RuAl (space group Pm-3m), sheared along [001] on (110) with all other stress components relaxed to a constant 2 GPa hydrostatic tension, stress and strain in excess of their hydrostatic values by r2SCAN (remark: run without spin, though a magnetic state lies lower at the highest stress; past the first instability in r2SCAN) → Ru-Al bond length (most elongated bond of this type) under a shear strain of 21% 2.941 Å, Ru-Al bond length (most elongated bond of this type) under a shear strain of 22.7% 2.974 Å, Ru-Al bond length (most elongated bond of this type) under a shear strain of 24.5% 3.010 Å, Ru-Al bond length (most elongated bond of this type) under a shear strain of 28% 3.079 Å